Simulation summary

## RaEu2F8 in C2/m
r²SCAN results
mean Bader charge on radium atoms: 1.79 e
mean Bader charge on europium atoms: 2.32 e
mean Bader charge on fluorine atoms: -0.80 e

## MgHg2Cl6 in P-1
r2SCAN+rVV10 results
mean Bader charge on magnesium atoms: 1.74 e
mean Bader charge on mercury atoms: 0.94 e
mean Bader charge on chlorine atoms: -0.60 e

## C9H24Al2N2 in P2/c
r2SCAN+rVV10 results
mean Bader charge on nitrogen atoms: -1.23 e
mean Bader charge on hydrogen atoms: 0.01 e
mean Bader charge on aluminum atoms: 2.38 e
mean Bader charge on carbon atoms: -0.28 e

## Ca2MgAuN in P4/mmm
r²SCAN results
mean Bader charge on calcium atoms: 1.38 e
mean Bader charge on magnesium atoms: 1.52 e
mean Bader charge on gold atoms: -2.05 e
mean Bader charge on nitrogen atoms: -2.23 e

## CdBeSe2 in P-4m2
r²SCAN results
mean Bader charge on cadmium atoms: 0.79 e
mean Bader charge on beryllium atoms: 1.64 e
mean Bader charge on selenium atoms: -1.21 e

## RbKTeSe4 in Cm
r2SCAN+rVV10 results
mean Bader charge on rubidium atoms: 0.79 e
mean Bader charge on potassium atoms: 0.82 e
mean Bader charge on tellurium atoms: 0.33 e
mean Bader charge on selenium atoms: -0.49 e

## Ba2AgZn3Ge4 in P-4m2
r²SCAN results
mean Bader charge on barium atoms: 1.24 e
mean Bader charge on silver atoms: -0.29 e
mean Bader charge on zinc atoms: 0.07 e
mean Bader charge on germanium atoms: -0.60 e

## K2NaH2IO6·4H2O in P-1
r2SCAN+rVV10 results
mean Bader charge on potassium atoms: 0.88 e
mean Bader charge on sodium atoms: 0.89 e
mean Bader charge on hydrogen atoms: 0.63 e
mean Bader charge on iodine atoms: 3.64 e
mean Bader charge on oxygen atoms: -1.26 e

## SrCa2RhO6 in P2_1/c
r²SCAN results
mean Bader charge on strontium atoms: 1.59 e
mean Bader charge on calcium atoms: 1.60 e
mean Bader charge on rhodium atoms: 2.03 e
mean Bader charge on oxygen atoms: -1.14 e

## La2ZnGe2 in C2/m
r²SCAN results
mean Bader charge on lanthanum atoms: 1.40 e
mean Bader charge on zinc atoms: -0.31 e
mean Bader charge on germanium atoms: -1.24 e

## Cs5GeAs3 in Pnma
r2SCAN+rVV10 results
mean Bader charge on cesium atoms: 0.69 e
mean Bader charge on germanium atoms: 0.20 e
mean Bader charge on arsenic atoms: -1.22 e

## Ca4Ge5Si2 in P2/m
r²SCAN results
mean Bader charge on calcium atoms: 1.37 e
mean Bader charge on germanium atoms: -0.82 e
mean Bader charge on silicon atoms: -0.67 e

## SrV3O9 in C222_1
r²SCAN results
mean Bader charge on strontium atoms: 1.72 e
mean Bader charge on vanadium atoms: 2.27 e
mean Bader charge on oxygen atoms: -0.95 e

## InZr3F15 in R-3c
r²SCAN results
mean Bader charge on indium atoms: 2.26 e
mean Bader charge on zirconium atoms: 2.95 e
mean Bader charge on fluorine atoms: -0.74 e

## Hf3NbPd2 in P4/mmm
r²SCAN results
mean Bader charge on hafnium atoms: 1.20 e
mean Bader charge on niobium atoms: -0.57 e
mean Bader charge on palladium atoms: -1.52 e

## Ba3YIn4 in P4/mmm
r²SCAN results
mean Bader charge on barium atoms: 1.11 e
mean Bader charge on yttrium atoms: 1.48 e
mean Bader charge on indium atoms: -1.20 e

## Co2MoGa in Fm-3m
r²SCAN results
mean Bader charge on cobalt atoms: -0.32 e
mean Bader charge on molybdenum atoms: 0.50 e
mean Bader charge on gallium atoms: 0.14 e

## SrSnB2S6 in R-3
r²SCAN results
mean Bader charge on strontium atoms: 1.60 e
mean Bader charge on tin atoms: 1.71 e
mean Bader charge on boron atoms: 1.80 e
mean Bader charge on sulfur atoms: -1.15 e

## RaUO3 in Imma
r2SCAN+U results
mean Bader charge on radium atoms: 1.60 e
mean Bader charge on uranium atoms: 2.52 e
mean Bader charge on oxygen atoms: -1.37 e

## Sr2PtZn in P21/m
r²SCAN results
mean Bader charge on strontium atoms: 1.28 e
mean Bader charge on platinum atoms: -1.92 e
mean Bader charge on zinc atoms: -0.65 e

## WMoNiRu in Pmmm
r²SCAN results
mean Bader charge on tungsten atoms: 0.53 e
mean Bader charge on molybdenum atoms: 0.53 e
mean Bader charge on nickel atoms: -0.42 e
mean Bader charge on ruthenium atoms: -0.64 e

## La2Pt2Ga in C2/c
r²SCAN results
mean Bader charge on lanthanum atoms: 1.44 e
mean Bader charge on platinum atoms: -1.33 e
mean Bader charge on gallium atoms: -0.22 e

## Ag3Te2Se4 in C2/m
r2SCAN+rVV10 results
mean Bader charge on silver atoms: 0.38 e
mean Bader charge on tellurium atoms: 0.36 e
mean Bader charge on selenium atoms: -0.47 e

## La2YInN in P4/mmm
r2SCAN+rVV10 results
mean Bader charge on lanthanum atoms: 1.26 e
mean Bader charge on yttrium atoms: 1.46 e
mean Bader charge on indium atoms: -2.03 e
mean Bader charge on nitrogen atoms: -1.94 e